Calculated properties

| Compound | System | Theory | Remark | BE(C 1s) relative to E_vac of the surface prior to adsorption (single-line experimental calibration) [eV] |
|---|---|---|---|---|
| amorphous SiO2 bearing 4.1 fluorine atoms per square nanometer | C atom (bonded to 3 H and C) of intact adsorbed BuPO3H2, adsorbed at an areal density of 0.69/nm² | PBEsol ΔSCF on r2SCAN+rVV10 geometries | its lab check passed, but had no case like this; one small patch, and a learned potential made the glass; the surface is metastable, as it has a lower form | 290.59 |